Computed values

Crystal  Space group  System  expt.  Functional  Remark  Result
Hf4BC3  Pm-3m, cubic  -  -  DFT (PBEsol)  -  DOS near EF (about ±0.2 eV) 0.254 states/eV per atom; isotropic shear modulus μ (Hill approximation) 163.4 GPa; polycrystalline Young's modulus (Hill) 397.9 GPa; C11 499.5 GPa; C12 102.3 GPa; C44 143.4 GPa
Co2CuAl  P4/mmm, tetragonal  -  -  r2SCAN meta-GGA  -  DOS near EF (about ±0.2 eV) 0.466 states/eV per atom; Fermi-surface average of vF 3.895 10⁵ m/s; DOS spin polarization near EF -12.16 %; largest on-site spin moment 1.314 μB
WRuCo4  F-43m, cubic  -  -  HSE06 hybrid DFT  -  DOS near EF (about ±0.2 eV) 0.345 states/eV per atom; DOS spin polarization near EF -74.79 %; largest on-site spin moment 2.013 μB
CePtSi  I4_1md, tetragonal  P = 3 GPa  -  rVV10+SOC  -  DOS near EF (about ±0.2 eV) 2.048 states/eV per atom
ScNiBi2  P4/nmm  at 2 GPa  -  HSE06 hybrid DFT  -  DOS near EF (about ±0.2 eV) 0.394 states/eV per atom
BaPt3Cu2  P6/mmm, hexagonal  under uniaxial strain of -1.2% in the [0001] direction  -  mBEEF  -  DOS near EF (about ±0.2 eV) 0.540 states/eV per atom
Co4Pd3Ir  Immm, orthorhombic  -  -  DFT (PBEsol)  doubtful: the average over energy may be far from the value at the Fermi level itself, and can even change the other way  DOS near EF (about ±0.2 eV) 1.142 states/eV per atom
La3Pt3InGaSn  Pm, monoclinic  -  -  MS1  -  DOS near EF (about ±0.2 eV) 0.607 states/eV per atom
Mo3CAs  Cmcm, orthorhombic  +0.5% isotropic strain within the (001) plane  -  r2SCAN+SOC  -  DOS near EF (about ±0.2 eV) 0.724 states/eV per atom; strain-induced change in total energy 0.714 meV atom⁻¹; mean in-plane stress (negative in compression) 1.622 GPa
Ga5N3P2  R3m, rhombohedral  -  -  r2SCAN meta-GGA  -  DOS near EF (about ±0.2 eV) 0.042 states/eV per atom
SnCd4Se4Te  R3m, rhombohedral  +2.4% biaxial strain parallel to (0001), zero out-of-plane strain  -  DFT (PBEsol)  -  DOS near EF (about ±0.2 eV) 0.146 states/eV per atom; strain-induced change in total energy 11.25 meV atom⁻¹; mean in-plane stress (negative in compression) 3.166 GPa
Cr2Ir2CoNi  Pm, monoclinic  -  -  DFT (PBEsol)  -  DOS near EF (about ±0.2 eV) 0.977 states/eV per atom
A15 Nb3Al  Pm-3n, cubic  P = 1.5 GPa  -  HISS  -  DOS near EF (about ±0.2 eV) 1.220 states/eV per atom
Au4AgAl  C2/m  on the lattice of Au4AgSn  -  DFT-LDA  -  DOS near EF (about ±0.2 eV) 0.332 states/eV per atom
La2PdCdSb2O2  P-4m2, tetragonal  constrained to the La2PdZnSb2O2 lattice  -  MS-PBEl  -  DOS near EF (about ±0.2 eV) 0.281 states/eV per atom
CuCo2Sn2  Pmma, orthorhombic  -  -  r2SCAN meta-GGA  -  DOS near EF (about ±0.2 eV) 0.440 states/eV per atom; DOS spin polarization near EF -5.43 %; largest on-site spin moment 0.891 μB
Ag7Cu  Fm-3m  -  -  r2SCAN meta-GGA  -  DOS near EF (about ±0.2 eV) 0.277 states/eV per atom; isotropic shear modulus μ (Hill approximation) 38.54 GPa; polycrystalline Young's modulus (Hill) 103.4 GPa; C11 136.8 GPa; C12 95.35 GPa; C44 58.34 GPa
LaFeO3  Pm-3m, cubic  -  LaFeO3 (Pnma): ordered moment = 4.6 μB (for Fe)  DFT-LDA  -  DOS near EF (about ±0.2 eV) 0.522 states/eV per atom; DOS spin polarization near EF -67.85 %; largest on-site spin moment 2.265 μB
BaCeMn2O6  P4/mmm, tetragonal  -  -  optB86b-vdW+SOC  -  DOS near EF (about ±0.2 eV) 0.882 states/eV per atom; largest on-site spin moment 3.189 μB; maximum magnitude of the site-projected orbital moment 0.488 μB
AuGe4  Ccce, orthorhombic  +2.4% isotropic strain within the (010) plane  -  HSE06 hybrid DFT  -  DOS near EF (about ±0.2 eV) 0.324 states/eV per atom; strain-induced change in total energy 6.651 meV atom⁻¹; mean in-plane stress (negative in compression) 1.817 GPa
PtCuAl6  P-6m2, hexagonal  -  -  LAK  -  DOS near EF (about ±0.2 eV) 0.363 states/eV per atom
Cu4Si  I4/m, tetragonal  under uniaxial strain of +1% in the [110] direction  -  HSE06 hybrid DFT  -  DOS near EF (about ±0.2 eV) 0.179 states/eV per atom
Zr4CrN5  R-3m, rhombohedral  -  -  rev-vdW-DF2  -  DOS near EF (about ±0.2 eV) 0.318 states/eV per atom; DOS spin polarization near EF -17.39 %; largest on-site spin moment 2.219 μB
NiIn2AlO6  R3  -  -  DFT (PBEsol)  -  DOS near EF (about ±0.2 eV) 0.381 states/eV per atom; DOS spin polarization near EF 99.99 %; largest on-site spin moment 0.755 μB